First-principles data

- SiO2(101) (α-cristobalite, single SiOH: 4.9 nm⁻²), C atom (in C4H9AlO; bonded to O and 2 C) of the adsorbed product of the step O-AlMe(OiPr)* + H → O-AlMe(OCMe2)* + H2 (earlier: AlMe2(OiPr) monomer binds at O-H and loses Me as CH4), adsorbate coverage of 0.61 per nm²: PBEsol ΔSCF on r2SCAN+rVV10 geometries (remark: not checked against measurements; the product may have lower forms; about the mean of a spin-split line) C 1s core-level shift with respect to C bound to H, O and 2 C in gas-phase dimethylaluminum isopropoxide -0.61 eV